Calculated properties

Formula, Symmetry, System, Functional, Remark, Mean carrier speed at the Fermi energy [10⁵ m/s]
AgRuGa, Pmmm, -, GGA-PBEsol, doubtful, 5.145
ZrAl2, "P6/mmm, #191", -, HSE06 hybrid DFT, doubtful, 7.697
BaTeSe2, P4mm, -1% biaxial strain in the (001) plane, HSE03, -, 4.397
Ni2CuIn, P4/mmm, -, GGA-PBEsol, doubtful, 3.963